We ran DFT-r2SCAN on MoWAu10 (space group C2/m) (remark: doubtful: the cells may be in different spin or electronic states, so their differences needn't come from the stated change) and found that its energy relative to the composition-weighted average of WAu$_5$ and MoAu$_5$ in their Cmmm forms is -10.74 meV atom⁻¹.